Ti3B4 (Immm): calculated and measured properties

### Density
| source | value | notes |
|---|---|---|
| expt. | 4.56 g/cm³ | orthorhombic, theoretical density |
| expt. | 4.558 g/cm³ | X-ray density |
| r²SCAN | 4.58 g/cm³ | calculated |
| GGA-PBEsol | 4.66 g/cm³ | calculated |
| GGA-PBE | 4.55 g/cm³ | calculated |